Simulation summary

DD-RSH-CAM run on B-Ta2O5 (space group C2/c), interstitial Pt (remark: a lower state may be missing; a further charge may be stable; this method missed its lab check) finished: lowest stable charge = 0.00 e
DD-RSH-CAM run on GaAl7N8 (space group Cm), Hf on Al's site, an ordered alloy, on the 4b site with 4 N neighbours at a mean 1.89 Å (remark: a charge may not be stable; a lower state may be missing; a further charge may be stable; this method missed its lab check) finished: lowest stable charge = -2 e
r2SCAN with HSE06 band edges run on zinc-blende GaAs (space group F-43m), Ag on Ga's site (remark: a further charge may be stable) finished: lowest stable charge = -2 e
r2SCAN+rVV10 with HSE06 band edges run on monoclinic As2Se3 (space group P21/c), tungsten in an interstitial position (W_i) (remark: a lower state may be missing) finished: lowest stable charge = -2 e
HSE06 run on tetragonal PbTiO3, nickel substituting for lead (Ni_Pb) (remark: a charge may not be stable; this method missed its lab check) finished: lowest stable charge = -2 e
r2SCAN+rVV10 with HSE06 band edges run on monoclinic As2Te3, silicon in an interstitial position (Si_i) (remark: a lower state may be missing; the guest may have taken a host atom's site; a further charge may be stable; this method missed its lab check) finished: lowest stable charge = 0.00 e
DD-RSH-CAM run on cubic Dy2O3, chlorine in an interstitial position (Cl_i) (remark: a lower state may be missing; the guest may have taken a host atom's site; this method missed its lab check) finished: lowest stable charge = -1 e
HSE06 run on Al7BN8 (space group Cm), Zr on Al's site, an ordered alloy, on the 4b site with 4 N neighbours at a mean 1.90 Å (remark: a charge may not be stable; the carriers may be the host's own; a further charge may be stable; this method missed its lab check) finished: lowest stable charge = -3 e
HSE06 run on anatase (TiO2), germanium substituting for titanium (Ge_Ti) finished: lowest stable charge = 0.00 e
HSE06 run on InAl7N8 (space group Cm), chromium substituting for aluminum (Cr_Al), an ordered alloy, on the 4b site with 4 N neighbours at a mean 1.89 Å (remark: this method missed its lab check) finished: lowest stable charge = -1 e
DD-RSH-CAM run on 2H-WSe2 (space group P63/mmc), silicon substituting for selenium (Si_Se) (remark: a charge may not be stable) finished: lowest stable charge = -2 e
r2SCAN with HSE06 band edges run on zinc-blende CdS (space group F-43m), antimony substituting for sulfur (Sb_S) (remark: a further charge may be stable; this method missed its lab check) finished: lowest stable charge = -1 e
DD-RSH-CAM run on wurtzite AlN, phosphorus in an interstitial position (P_i) (remark: a lower state may be missing; a charge may not be stable; the guest may have taken a host atom's site; this method missed its lab check) finished: lowest stable charge = -3 e
r2SCAN with HSE06 band edges run on Pb2ZrTiO6 (space group R3m), interstitial As (remark: a lower state may be missing; the guest may have taken a host atom's site) finished: lowest stable charge = -3 e
DD-RSH-CAM run on alpha-AlF3, magnesium substituting for aluminum (Mg_Al) (remark: a lower state may be missing; a further charge may be stable; this method missed its lab check) finished: lowest stable charge = -1 e
DD-RSH-CAM run on zinc-blende BP, molybdenum in an interstitial position (Mo_i) (remark: a lower state may be missing; this method missed its lab check) finished: lowest stable charge = 0.00 e
HSE06 run on Cu2O (space group Pn-3m), B on Cu's site (remark: a further charge may be stable) finished: lowest stable charge = 0.00 e
r2SCAN with HSE06 band edges run on wurtzite GaN, phosphorus in an interstitial position (P_i) (remark: a lower state may be missing) finished: lowest stable charge = -1 e
HSE06 run on α-GeTe, chromium in an interstitial position (Cr_i) (remark: a lower state may be missing; a further charge may be stable; this method missed its lab check) finished: lowest stable charge = 0.00 e
r2SCAN+rVV10 with HSE06 band edges run on ZnTe (space group F-43m), yttrium substituting for zinc (Y_Zn) (remark: this method missed its lab check) finished: lowest stable charge = -1 e
r2SCAN with HSE06 band edges run on rhombohedral YOF (space group R-3m), ruthenium in an interstitial position (Ru_i) (remark: a lower state may be missing) finished: lowest stable charge = -2 e
DD-RSH-CAM run on 4H-SiC, germanium substituting for carbon (Ge_C), on the 2b site with 4 Si neighbours at a mean 1.88 Å finished: lowest stable charge = 0.00 e
HSE06 run on cubic GaP, zinc in an interstitial position (Zn_i) (remark: a lower state may be missing; the guest may have taken a host atom's site; a further charge may be stable; this method missed its lab check) finished: lowest stable charge = 0.00 e
r2SCAN with HSE06 band edges run on β-Si3N4 (space group P63/m), phosphorus substituting for nitrogen (P_N), on the 6h site with 3 Si neighbours at a mean 1.74 Å (remark: a further charge may be stable) finished: lowest stable charge = -2 e
r2SCAN+rVV10 with HSE06 band edges run on rhombohedral MoS2, nitrogen in an interstitial position (N_i) (remark: a lower state may be missing) finished: lowest stable charge = -1 e
HSE06 run on alpha-GeSe (space group Pnma), carbon in an interstitial position (C_i) (remark: a lower state may be missing; a further charge may be stable; this method missed its lab check) finished: lowest stable charge = -2 e
HSE06 run on sinoite (Si2ON2), ruthenium in an interstitial position (Ru_i) (remark: a lower state may be missing; a charge may not be stable; the carriers may be the host's own; this method missed its lab check) finished: lowest stable charge = -3 e
r2SCAN with HSE06 band edges run on ScAl7N8 (space group Cm), Cr on Al's site, an ordered alloy, on the 2a site with 4 N neighbours at a mean 1.91 Å (remark: this method missed its lab check) finished: lowest stable charge = -2 e
DD-RSH-CAM run on zircon-type HfSiO4, ruthenium in an interstitial position (Ru_i) (remark: a lower state may be missing; the carriers may be the host's own; a charge may not be stable; a further charge may be stable; this method missed its lab check) finished: lowest stable charge = -4 e
r2SCAN with HSE06 band edges run on wurtzite ZnO (space group P63mc), rhenium substituting for zinc (Re_Zn) (remark: a lower state may be missing; a further charge may be stable) finished: lowest stable charge = 1 e
r2SCAN+rVV10 with HSE06 band edges run on In3AlAs4 (space group P-43m), silicon in an interstitial position (Si_i), an ordered alloy (remark: a lower state may be missing; a further charge may be stable) finished: lowest stable charge = 0.00 e
HSE06 run on rutile SnO2 (space group P42/mnm), In on Sn's site (remark: a lower state may be missing; a further charge may be stable; not checked against measurements) finished: lowest stable charge = -1 e